First-principles data

Within PBEsol, an ordered alloy with Ge substituting for 1 of 2 Si atoms in Si (Fd-3m) (neutral SiGe cell of symmetry F-43m, in shear on (111) along [11-2], other stresses relaxed) (remark: not checked against measurements; earlier instabilities weren't tested) is found to have an ideal shear strength (ISS) taken as the first peak in true stress of 5.96 GPa, an engineering shear strain at peak shear stress of 29.8 % and a relative change in ideal shear strength τ_max vs. the pure host of -11.0 %.
An ordered alloy with In substituting for 1 of 8 Al atoms in AlN (P6₃mc) (wurtzite structure, neutral Al7InN8 cell of symmetry P3m1, in shear on (10-10) along [-12-10], other stresses relaxed) was studied in r2SCAN (remark: not checked against measurements; earlier instabilities weren't tested), where its ideal shear strength (ISS) taken as the first peak in true stress equals 17.9 GPa, its engineering shear strain at peak shear stress equals 22.3 % and its relative change in ideal shear strength τ_max vs. the pure host equals -10.1 %.